compound & space group & case & theory & remark & result \\
\hline
ordered Hf$_{0.5}$Zr$_{0.5}$O$_{2}$ & Cmmm & Ce at the Zr position (CeZr) & DD-RSH-CAM & - & d$_{min}$(Ce–O), q = +1 2.11 Å; off-centre displacement of the Ce atom at charge +1 0.24 Å; d$_{min}$(Ce–O), q = 0 2.20 Å; off-centre displacement of the Ce atom at charge 0 0.00 Å; d$_{min}$(Ce–O), q = -1 2.29 Å; off-centre displacement of the Ce atom at charge -1 0.00 Å \\
bare Ru(0001) & - & C atom (bonded to O and 3 C) of intact adsorbed tBuOH, coverage 0.99 per nm² & PBEsol ΔSCF on r²SCAN+rVV10 geometries & its lab check passed, but had no case like this & C 1s BE (vs. E$_{F}$, one-point calibration to experiment) 286.78 eV \\